formula  space group  system  functional  remark  result
GeSb2Se2Te2  R3m, #160  Cl at the Se position (Cl_Se) (6-fold site), on 1 of 8 sublattice sites  r2SCAN+rVV10  doubtful  lattice constant c 40.51 Å
VNbO4  Imm2  (100) surface, 3.9 Å film  GGA-PBEsol  -  mean distance to the nearest neighbour 1.831 Å; distance between the film's outermost nuclei 2.394 Å; shortest distance between two atoms 1.799 Å
TiWAl6  C2/m, #12  Sn at the Al position (Sn_Al) (next to 8 Al, 1 Ti and 3 W), on 1 of 18 sublattice sites  GGA-PBE  -  lattice constant a 9.330 Å; lattice constant b 3.857 Å; lattice constant c 7.696 Å; mean distance from the doped site to its 12 nearest neighbours 2.883 Å; change in volume per atom 2.129 %
(110)-oriented Li3As surface  Fm-3m, #225  film 19.5 angstroms in thickness  HSE03  -  ionization potential 4.25 eV